Simulation summary

| Compound | Space group | Method | Result |
|---|---|---|---|
| Sn4O5 | I4/m | r²SCAN+rVV10 | electronic DOS in a window of about ±0.2 eV centered on the Fermi energy 0.397 states/eV per atom |
| Ti2TaCo3 | #123 | GGA-PBE | electronic DOS in a window of about ±0.2 eV centered on the Fermi energy 0.889 states/eV per atom |
| YPt3B | #166 | GGA-PBEsol | electronic DOS in a window of about ±0.2 eV centered on the Fermi energy 0.465 states/eV per atom; polycrystalline shear modulus in the Voigt-Reuss-Hill approximation 43.94 GPa; VRH-averaged elastic modulus E 122.5 GPa; Poisson's ratio from the Hill-averaged bulk and shear moduli 0.394; polycrystalline longitudinal elastic wave velocity vl 4.174 km s⁻¹; transverse elastic wave velocity in the polycrystal 1.744 km s⁻¹ |
| shandite-type Ni3Sn2S2 | - | GGA-PBE | electronic DOS in a window of about ±0.2 eV centered on the Fermi energy 0.520 states/eV per atom |